DFT results

PBEsol predicts that a neutral manganese-on-gallium antisite in rhombohedral GaHf2Mn3 (space group No. 166) (24-atom simulation cell) has an electronic density of states near the Fermi level (within about 0.4 eV) of 1.109 states/eV per atom, a spin polarization around the Fermi energy of 0.88 % and a maximum site-projected spin moment of 0.890 Bohr magnetons. PBEsol gives a vanadium dopant on a platinum site in triclinic CuF6Pt (space group No. 2) (1 of 6 replaced) an energy of substitution of -7.9 eV. PBEsol gives the cubic BFe2Rh6 (111) surface (space group No. 225) (8.9 Å slab) an average distance from each atom to its closest neighbor of 2.141 Å, a slab thickness d between the centres of the outermost atoms of 6.663 Å and a shortest interatomic distance d_min of 1.983 Å. PBEsol predicts that a germanium dopant on an aluminum site in orthorhombic AlIn2Sb3 (space group No. 36) (1 of 4 replaced) has an energy of substitution of 0.2 eV. LDA gives the rhombohedral AlBaPdZn (11-20) surface (space group No. 160) (10.9 Å slab) an electronic density of states near the Fermi level (within about 0.2 eV) of 0.700 states/eV per atom. HSE06 predicts that the (010) surface of Ca2CrNbO6 (space group P21/c) (8.2 Å film) (remark: not the ground state) has an average distance from each atom to its closest neighbor of 1.980 Å, a slab thickness d between the centres of the outermost atoms of 7.406 Å and a shortest interatomic distance d_min of 1.795 Å. PBEsol gives the (110) surface of Ru2Pt2NiAl5 (space group P4/mmm) (8.6 Å film) an electronic density of states near the Fermi level (within about 0.2 eV) of 0.533 states/eV per atom. HSE06 predicts that the monoclinic AuV (100) surface (space group No. 11) (5.5 Å slab) (remark: doubtful: it includes the strain energy of another functional's geometry) has a surface energy of 1.3 J m⁻². HSE06 predicts that a neutral magnesium-on-zinc antisite (site 3 of 5) in monoclinic MgS5SeZn5 (space group No. 8) (36-atom simulation cell) has a mean outward relaxation of the nearest neighbours around the defect of 0.070 Å and a largest displacement magnitude among host-lattice atoms of 0.073 Å. mBEEF gives the monoclinic Bi2Rh (001) surface (6.2 Å slab) (remark: doubtful: it includes the strain energy of another functional's geometry) a surface energy of 0.3 J m⁻². r2SCAN gives triclinic ordered In0.75Al0.25Sb (space group No. 2) an electronic density of states near the Fermi level (within about 0.4 eV) of 0.535 states/eV per atom. PBEsol predicts that a neutral oxygen-site vacancy (next to 1 Mo) in orthorhombic In2MoO8Sb (space group No. 65) (24 atoms per supercell, pure elements as reference) (remark: not the ground state; doubtful) has a ΔEf of 3.9 eV. PET-MAD-S 1.6 (machine-learned potential) gives rhombohedral ordered Rb0.5K0.5ClF6 (space group No. 148) an elastic stiffness constant C44 of 6.84 GPa, a max. Γ phonon freq. (computed cell) of 608.8 cm^-1, a KClF6–RbClF6 mixing energy (R-3 endmembers as reference) of 1.124 meV/atom, a polycrystalline Poisson's ratio ν (Hill average) of 0.277, a speed of sound (longitudinal, polycrystalline) of 3.345 km s⁻¹ and a polycrystalline transverse sound velocity of 1.859 km s⁻¹. HSE06 predicts that the (11-20) surface of NiAs-type ScTe (space group P63/mmc) (6.1 Å film) (remark: doubtful: it includes the strain energy of another functional's geometry) has a surface energy of 0.7 J m⁻². MS-B86bl predicts that Zr substituting for Hf in ScHfCoZn (space group P4mm) (25% Zr) (remark: doubtful) has a M_tot per cell of 2.481 Bohr magnetons and a maximum site-projected spin moment of 1.219 Bohr magnetons. r2SCAN predicts that the tetragonal Fe4P2Sc (001) surface (space group No. 136) (8.8 Å slab) has a net magnetization of 1.5 μB/atom. r2SCAN gives a neutral Fe-on-Al antisite in FeAl (space group Imma) (36-atom cell) an electronic density of states near the Fermi level (within about 0.4 eV) of 0.599 states/eV per atom, a spin polarization around the Fermi energy of -49.65 %, a M_tot per cell of 41.06 Bohr magnetons and a maximum site-projected spin moment of 2.695 Bohr magnetons. LDA (VWN) predicts that the AuCu3-type Al3U (111) surface (12.2 Å slab) (remark: not the ground state) has a maximum site-projected spin moment of 2.082 Bohr magnetons. HSE06 gives a neutral H interstitial in TiW (space group R3) (32-atom cell) (remark: doubtful: the average over energy may be far from the value at the Fermi level itself, and can even change the other way) an electronic density of states near the Fermi level (within about 0.4 eV) of 0.608 states/eV per atom. LDA predicts that a tin dopant on a silicon site (site 2 of 2) in orthorhombic AgCa2Si3 (space group No. 69) (1 of 12 replaced) has an electronic density of states near the Fermi level (within about 0.4 eV) of 0.250 states/eV per atom. r2SCAN predicts that the (110) surface of Hf2MoIn (space group P4/mmm) (9.7 Å film) has an average distance from each atom to its closest neighbor of 2.851 Å, a slab thickness d between the centres of the outermost atoms of 7.754 Å and a shortest interatomic distance d_min of 2.736 Å. PET-OMat-S (machine-learned potential) predicts that Si substituting for Cr in C15 NbCr2 (space group Fd-3m) (1 in 16) has an energy of substitution of -1.7 eV. LDA gives the (001) surface of Ti4SnTe8 (space group F-43m) (16.9 Å film) an electronic density of states near the Fermi level (within about 0.2 eV) of 0.657 states/eV per atom, a spin polarization around the Fermi energy of 27.21 % and a maximum site-projected spin moment of 0.585 Bohr magnetons. HSE06 predicts that monoclinic ClFeO2Sr (space group No. 12) (remark: not the ground state) has a shortest interatomic distance d_min of 1.880 Å. r2SCAN predicts that tetragonal CaLa4N4 (space group No. 87) has a heat of formation of -1.3 eV/atom. SevenNet-0 (machine-learned potential) gives tetragonal CaRh5Y4 (space group No. 123) an atomic volume of 20 Å3/atom. optB86b-vdW predicts that a rhenium dopant on a niobium site in 1T-NbSe2 (1 of 9 replaced) (remark: doubtful: it includes the strain energy of another functional's geometry) has an energy of substitution of 1.5 eV. HSE06 predicts that a nanosheet of HfSe2 has a VBM depth below vacuum of 6.2 eV. r2SCAN+rVV10 gives a nanosheet of monoclinic ordered MoS0.5Te1.5 (space group No. 12) (2-layer) an average distance from each atom to its closest neighbor of 2.562 Å, a vertical height h between the lowest and highest atoms of 10.60 Å and an average spacing between neighboring layers of 6.940 Å. r2SCAN predicts that a neutral carbon-on-molybdenum antisite in trigonal C5MoSi2Ta2 (space group No. 156) (40 atoms per supercell, pure elements as reference) has a ΔEf of 2.5 eV. HSE03 gives the tetragonal Ge2Nb3 (100) surface (space group No. 127) (3.4 Å slab) (remark: doubtful: it includes the strain energy of another functional's geometry) a surface energy of 2.5 J m⁻². PET-OMat-S (machine-learned potential) predicts that tetragonal Ni2RuW (space group No. 119) has an atomic volume of 13 Å3/atom.